formula; system; method; remark; result
(101) face of alpha-cristobalite SiO₂ carrying 4.9 hydroxyls per square nanometre as single silanols; "O atom (in C4H10AlO4; bonded to O and C; accepting an H bond from O) of the adsorbed product of the step O-AlMe(OiPr)* + O3 → O-Al(OiPr)(CH2-OOOH)* (earlier: AlMe2(OiPr) monomer binds at O-H and loses Me as CH4), coverage 0.61 per nm²"; r2SCAN ΔSCF on r2SCAN+rVV10 geometries; "its lab check passed, but had no case like this; the product may have lower forms"; "BE(O 1s) relative to E_vac of the surface prior to adsorption (single-line experimental calibration) 540.00 eV; ΔBE(O 1s) vs. the substrate peak 2.03 eV; initial-state O 1s chemical shift referenced to the substrate signal 2.37 eV; final-state (screening) contribution to the O 1s binding energy shift from the substrate line -0.34 eV"
clean (0001) face of Al₂O₃ in the alpha phase; "O atom (bonded to C, and to Al of the surface; accepting an H bond from O) of intact adsorbed hexafluoroacetylacetone (enol), coverage 0.73 per nm²"; r2SCAN ΔSCF on r2SCAN+rVV10 geometries; "its lab check passed, but had no case like this; at best metastable, as a reacted form is lower; a bond of the surface opens"; "BE(O 1s) relative to E_vac of the surface prior to adsorption (single-line experimental calibration) 537.40 eV; ΔBE(O 1s) vs. the substrate peak 2.06 eV; initial-state O 1s chemical shift referenced to the substrate signal 1.52 eV; final-state (screening) contribution to the O 1s binding energy shift from the substrate line 0.54 eV"
chlorinated monoclinic HfO2(-111), with 2.3 terminal Cl and 6.9 bridging Cl per nm²; -; HSE06 ΔSCF on r2SCAN+rVV10 geometries; its lab check passed, but had no case like this; oxygen 1s ionisation energy (interior line, approx. 6 Å below the surface, relative to vacuum, calibrated against a single measured line) 537.04 eV
Mo(110) with one threefold-site O atom per two top-layer Mo atoms (2×1 periodicity); O atom (bonded to C, and to 2 Mo of the surface) of intact adsorbed acetone, coverage 0.89 per nm²; r2SCAN ΔSCF on r2SCAN+rVV10 geometries; -; O 1s core-level binding energy (CLBE, Fermi-level reference, aligned to one measured peak) 532.66 eV
amorphous InGaZnO₄ with a surface OH density of 6.9 nm⁻²; "surface O atom (bonded to Ga, and to Si of the adsorbate; 0.4 Å below the adsorbate-free surface's top heavy atom; one of 2 alike) beside the adsorbed product of the step O-H* + O-SiMe2(NMe2)* → (O)2SiMe2* + HNMe2 (earlier: SiMe2(NMe2)2 binds at O-H and loses NMe2 as HNMe2), coverage 0.86 per nm²"; HSE06 ΔSCF on r2SCAN+rVV10 geometries; "its lab check passed, but had no case like this; one small patch, and a learned potential made the glass; the surface is metastable, as it has a lower form; the product may have lower forms"; "BE(O 1s) relative to E_vac of the surface prior to adsorption (single-line experimental calibration) 535.39 eV; ΔBE(O 1s) vs. the substrate peak 0.86 eV"